Calculated properties

| Crystal | Space group | Case | Method | Remark | Result |
|---|---|---|---|---|---|
| tetragonal Al₂Ru | I4/mmm, no. 139 | Ni on the Al site, site fraction 1/18 | TM | doubtful | net magnetic moment of the simulation cell (spin only) 0.107 Bohr magnetons; largest single-site spin moment (m_max) 0.066 Bohr magnetons |
| monoclinic RuOsP₄ | P2/m, no. 10 | (110) surface plane, film 10.1 angstroms in thickness | HSE06 hybrid DFT | - | calculated band gap 0.0 eV |